DFT results

hexagonal Zr$_{5}$In$_{3}$ (space group P6$_{3}$/mcm, No. 193), neutral point defect $\mathrm{O_{i}}$, 32-atom cell, In-rich; DFT (PBEsol); defect formation enthalpy ΔH$_{f}$: -5.93 eV
BaPdO3 (space group P63mc); r2SCAN meta-GGA; Hill shear modulus: 26.66 GPa; E$_{VRH}$: 70.92 GPa; elastic stiffness constant C$_{11}$: 124.2 GPa; elastic stiffness constant C$_{12}$: 43.36 GPa; elastic stiffness constant C$_{13}$: 25.71 GPa; elastic stiffness constant C$_{33}$: 194.9 GPa
orthorhombic Ta$_{2}$Ti$_{3}$NbMo$_{10}$ (space group Amm2, No. 38); DFT (PBEsol); electronic DOS in a window of about ±0.4 eV centered on the Fermi energy: 0.827 states/eV per atom; Hill shear modulus: 80.51 GPa; E$_{VRH}$: 216.1 GPa; highest zone-center phonon frequency of the computed cell: 294.6 cm-1; ΔE$_{mix}$ vs. I4/mmm TaNb$_{2}$Mo$_{5}$ and I4/mmm TaTi$_{2}$Mo$_{5}$: -4.659 meV atom⁻¹; Poisson's ratio from the Hill-averaged bulk and shear moduli: 0.342
A15 Cr$_{3}$Ir, point defect $\mathrm{Al_{Ir}}$, 1 in 8; HSE06 hybrid DFT; electronic DOS in a window of about ±0.4 eV centered on the Fermi energy: 0.736 states/eV per atom
tetragonal RuFe$_{2}$Al$_{3}$(110) (space group P4/mmm, No. 123), 6.2 Å film; PBEsol+DMFT; largest lasting magnetic moment of any d shell in the paramagnetic regime: 1.601 Bohr magnetons; highest instantaneous on-site magnetic moment of the d electrons: 2.181 Bohr magnetons; quasiparticle mass renormalization: 2.926
trigonal Cd$_{2}$HgSeTe$_{2}$ (space group P3m1, No. 156), neutral point defect $\mathrm{V_{Cd}}$ (next to 4 Se), 36-atom cell; r2SCAN+D3(BJ) (remark: doubtful: the moment doesn't fit the electron count, so bands are partly filled on this k-mesh); net spin magnetic moment per cell: 0.973 Bohr magnetons; largest atomic spin magnetic moment: 0.127 Bohr magnetons
orthorhombic Sc$_{5}$Fe$_{2}$Cu (space group Fmmm, No. 69); r2SCAN meta-GGA; lattice parameter along the a axis: 9.494 Å; cell length b: 9.494 Å; lattice parameter c: 13.25 Å
KIrS$_{2}$, slab cut parallel to the (11-20) plane, about 11 Å thick (on the ordered crystal's own axes); DFT (PBEsol); lattice parameter along the a axis: 6.363 Å; cell length b: 6.818 Å; ⟨d$_{NN}$⟩: 2.505 Å; geometric thickness (center to center of the outermost atoms): 10.48 Å
cubic Sc$_{6}$Al$_{2}$O(111) (space group Fm-3m, No. 225), 20.2 Å film; r2SCAN+rVV10; workfunction: 3.95 eV
trigonal SnSi$_{3}$ (space group P3m1, No. 156), point defect $\mathrm{As_{Si}}$ (site 3 of 9), 1 in 27; r2SCAN meta-GGA; lattice parameter along the a axis: 4.035 Å; lattice parameter c: 20.05 Å; mean dopant–neighbour distance over the 4 closest atoms: 2.574 Å; change in average atomic volume: 0.237 %
orthorhombic LaAlO$_{3}$ (lanthanum aluminate) (space group Imma, No. 74), point defect $\mathrm{Ge_{Al}}$, 25% Ge; r2SCAN meta-GGA (remark: doubtful); net spin magnetic moment per cell: 0.415 Bohr magnetons; largest atomic spin magnetic moment: 0.061 Bohr magnetons
orthorhombic VGe$_{2}$ (vanadium digermanide) (space group Fmmm, No. 69); PBEsol+DMFT; largest lasting magnetic moment of any d shell in the paramagnetic regime: 0.176 Bohr magnetons; highest instantaneous on-site magnetic moment of the d electrons: 1.900 Bohr magnetons; quasiparticle mass renormalization: 1.246
Co3PdNi (space group R3m), (11-20) surface, 7.6 Å film; HSE06 hybrid DFT (remark: doubtful: the run may have ended in a false, metastable or unconverged electronic or spin state); electronic DOS in a window of about ±0.2 eV centered on the Fermi energy: 0.159 states/eV per atom; spin polarization around the Fermi energy: 36.39 %; largest atomic spin magnetic moment: 2.244 Bohr magnetons
trigonal In$_{4}$Ga$_{2}$N$_{3}$As$_{3}$ (space group P3m1, No. 156), point defect $\mathrm{Mg_{In}}$ (site 4 of 4), 1 in 16; r2SCAN meta-GGA; electronic DOS in a window of about ±0.4 eV centered on the Fermi energy: 0.123 states/eV per atom
orthorhombic CaNiSi$_{2}$ (space group Cmcm, No. 63); r2SCAN meta-GGA; lattice parameter along the a axis: 4.083 Å; cell length b: 16.73 Å; lattice parameter c: 3.905 Å; mass density: 3.859 g/cm^3; ⟨d$_{NN}$⟩: 2.479 Å; minimum nearest-neighbour distance: 2.287 Å
tetragonal Sc$_{4}$Hf$_{4}$Bi$_{3}$As (space group I4mm, No. 107); PET-OMAD-S (machine-learned potential); volume per atom: 22.4 A^3/atom
SrMg9Ag2 (space group P6/mmm), In substituting for Ag, 1 in 12; PET-OMat-S (machine-learned potential); substitution energy: 0.24 eV
monoclinic InGa$_{3}$P$_{3}$Sb (space group Cm, No. 8); HSE06 hybrid DFT; calculated VBM–CBM gap: 0.24 eV
orthorhombic Hf$_{2}$SSe$_{3}$ (space group Pmn2$_{1}$, No. 31); PET-OMAD-S+D3(BJ) (machine-learned potential); bulk modulus B: 44 GPa
monoclinic Sr$_{2}$UCuAgS$_{5}$ (space group Cm, No. 8); HSE06 hybrid DFT; largest atomic spin magnetic moment: 2.056 Bohr magnetons
hexagonal PtAg$_{5}$(10-10) (space group P-62m, No. 189), 4.3 Å film; BEEF-vdW; calculated VBM–CBM gap: 0.00 eV
cubic Mo$_{6}$GaSi (space group Pm-3, No. 200), point defect $\mathrm{Al_{Si}}$, 1 in 4; r2SCAN meta-GGA; lattice parameter along the a axis: 4.920 Å; mean dopant–neighbour distance over the 12 closest atoms: 2.764 Å; change in average atomic volume: 0.498 %
R-phase bismuth ferrite, point defect $\mathrm{Hf_{Fe}}$, 1 in 6; DFT-LDA (remark: doubtful: it includes the strain energy of another functional's geometry); substitution energy: -5.91 eV
monoclinic Zr$_{2}$Ti$_{3}$Ge$_{4}$(100) (space group P2$_{1}$/c, No. 14), 13.0 Å film; HSE06 hybrid DFT; workfunction: 4.79 eV
orthorhombic Y$_{4}$AlS$_{3}$ (space group Cmmm, No. 65), point defect $\mathrm{P_{S}}$ (site 2 of 2), 1 in 12; DFT (PBEsol); substitution energy: 0.88 eV
tetragonal MgInAl(100) (space group P4/nmm, No. 129), 10.8 Å film; HSE06 hybrid DFT; calculated VBM–CBM gap: 0.00 eV
monoclinic Ca$_{5}$As$_{4}$P$_{4}$ (space group C2/m, No. 12), point defect $\mathrm{Bi_{As}}$, 1 in 8; MN15-L; calculated widest band gap in the vicinity of the Fermi level: 0.942 eV; calculated energy gap between occupied and unoccupied states: 0.942 eV
monoclinic YSc$_{5}$S$_{6}$ (space group C2/m, No. 12); HISS+SOC; calculated VBM–CBM gap: 0.00 eV
RbLiCrO4 (space group P31c), F substituting for O (5-fold site), 1 in 24; HSE06 hybrid DFT (remark: doubtful); calculated widest band gap in the vicinity of the Fermi level: 2.564 eV
tetragonal Ba$_{4}$AgIn (space group P4/mmm, No. 123); DFT (PBEsol); electronic DOS in a window of about ±0.4 eV centered on the Fermi energy: 1.030 states/eV per atom
orthorhombic Li$_{2}$ZnGeO$_{4}$ (lithium zinc germanate) (space group Pmn2$_{1}$, No. 31); r2SCAN+rVV10; electron effective mass: 0.39 m_0
Cd4MnSe4Te (space group I-4), neutral Te-on-Se antisite, 30-atom cell, from the pure elements; r2SCAN meta-GGA; defect formation enthalpy ΔH$_{f}$: 0.53 eV